Co (space group Fm-3m, cubic), vacancy-trapped bromine, ferromagnetic, vacancies in equilibrium, under 1 bar each of HBr and H2, if no compound forms; RPBE (remark: not checked against measurements); log10 of the bromine solubility (atoms per host atom) at 100 °C: -53.2; log10 of the bromine solubility (atoms per host atom) at 400 °C: -31.4; log10 of the bromine solubility (atoms per host atom) at 800 °C: -21.2